DFT results

Task: estimate the PBEsol result for monoclinic LaBaH5 [C2/c].
Answer: average electron effective mass 1.34 m₀

Q: What does r2SCAN+SOC give for monoclinic ordered La3N2Se0.5S0.5 [C2/m] (remark: doubtful: it includes the strain energy of another functional's geometry)?
A: The E_mix (ref. La3N2S and La3N2Se, both P-3m1) is 3.532 meV/atom.

Task: estimate the PBEsol result for tetragonal InBN2 [P-4m2].
Answer: C13 155.4 GPa, C33 429.8 GPa, C44 119.3 GPa, ν_VRH 0.278, polycrystalline longitudinal elastic wave velocity v_l 7.596 km s⁻¹ and speed of sound (shear waves, polycrystal) 4.210 km s⁻¹

Q: What does HSE06 give for monoclinic Sr2La2S3OCl2 [Pm]?
A: The average electron effective mass is 1.04 m₀.

Q: What does SOGGA give for Cd4HgSeTe4 [I-4m2]?
A: The softest optical mode frequency at q = 0 (negative if unstable) is 21.95 1/cm.

Q: What does SCAN give for BeSe [P42/mnm] (+2% uniaxial strain along [001])?
A: The mean atomic volume is 18.1 Å^3/atom.

Q: What does PBEsol give for Rb2VF4 [I4/mmm]?
A: The compression modulus is 47 GPa.

Task: estimate the r²SCAN result for hexagonal Al2CuAgO4 [P-6m2] (-1% biaxial strain in the (0001) plane).
Answer: relative change in the (0001) interplanar spacing 0.282 %

Q: What does PBEsol give for monoclinic Ca6SSe3Te2 [C2/m] (remark: doubtful)?
A: The average electron effective mass is 0.36 m₀.

Q: What does N12 give for tetragonal CrTi2Mg [P4/mmm]?
A: The calculated band gap is 0.00 eV.

Q: What does PBEsol+D3(BJ) give for trigonal MgBaS2O8 [P-3m1] (remark: doubtful: it includes the strain energy of another functional's geometry)?
A: The E_f is -2.24 eV/atom.

Q: What does SOGGA give for Ta3Nb3Pt2 [Pmm2]?
A: The E_f is -0.43 eV/atom.